First-principles data

| Formula | Space group | Case | Functional | Result |
|---|---|---|---|---|
| cubic Y6Al2BC | Fm-3m | (331) surface | r2SCAN | surface formation energy 1.33 J/m² |
| rhombohedral BiScSe3 | R3m | - | vdW-DF-cx | ΔH_f -1.03 eV/atom |